## Ga2AlPAs2 in Imm2, (010) surface, 5.9 Å film
LDA results
remark: doubtful: it includes the strain energy of another functional's geometry
γ_surf: 0.88 J/m²

## rhombohedral Hg₂AsI in R3m, (112̄0) surface, 6.8 Å film
PBE+D3 results
ionization energy: 5.39 eV

## 1T-stannic selenide in P3̄m1, gallium replacing tin, 1 in 9
PBEsol+D3(BJ) results
remark: doubtful: it includes the strain energy of another functional's geometry
ΔE_sub: 0.56 eV

## hcp Al in P63/mmc
MS2 results
DOS near EF (about ±0.4 eV): 0.405 states/eV per atom

## WMoS2Se2 in P-6m2, Ga substituting for W, 1 in 4
LDA results
remark: doubtful: it includes the strain energy of another functional's geometry
ΔE_sub: 4.38 eV

## trigonal Ga₃AlP₂As₂ in P3m1, neutral missing gallium atom (site 3 of 3), 32-atom cell, from the pure elements
SevenNet-l3i5+D3(BJ) (machine-learned potential) results
ΔEf: 2.87 eV

## trigonal intermetallic Cu₂Al₃ in P3̄m1, neutral interstitial carbon, 30-atom cell
PBE results
DOS near EF (about ±0.4 eV): 0.292 states/eV per atom

## hexagonal potassium zinc sulfide K₆ZnS₄ in P6₃mc, arsenic replacing sulfur (7-fold site), 6.25% As
PBEsol results
net μ_spin per cell: 1 μB
largest local magnetic moment (spin contribution): 0.258 μB

## monoclinic strontium calcium cadmium antimonide SrCaCd₄Sb₄ in C2/m
r2SCAN+rVV10 results
formation energy from the elements: -0.60 eV atom⁻¹

## orthorhombic manganese iron germanide Mn₂FeGe in Ama2, (100) surface, 8.3 Å film
rVV10 results
remark: doubtful: it includes the strain energy of another functional's geometry
γ_surf: 2.01 J/m²

## WMoS3Te in P3m1, Ga substituting for W (next to 3 S and 3 Te), 1 in 6
SevenNet-0+D3(BJ) (machine-learned potential) results
ΔE_sub: 1.50 eV

## monoclinic intermetallic Ag₂Al₃ in C2/m, (001) surface, 10.0 Å film
PBE results
theoretical band gap: 0.00 eV

## hexagonal intermetallic Cu₃Sn in P6₃/mmc, (0001) surface, 4.2 Å film
PBE results
work function: 4.45 eV

## tetragonal yttrium scandium indium nitride Y₂ScInN₄ in I4̄m2, magnesium replacing indium, 1 in 4
PET-MAD-S 1.6 (machine-learned potential) results
ΔE_sub: -1.37 eV

## chalcopyrite zinc tin diarsenide in I4̄2d, (110) surface, 8.3 Å film
PBEsol results
ionization energy: 4.87 eV

## Mo4S5SeTe2 in Cm, sheet, 2 layers
r2SCAN+D3(BJ) results
remark: doubtful
electron affinity (EA): 3.73 eV